Calculated properties

Bi2S3 (bismuth trisulfide), 2D sheet; DFT (PBEsol); calculated lowest direct band-gap energy E_dir 1.434 eV
YLuPBi (R3m, #160); MACE-MPA-0 (machine-learned potential); V/N 25.9 Å³ per atom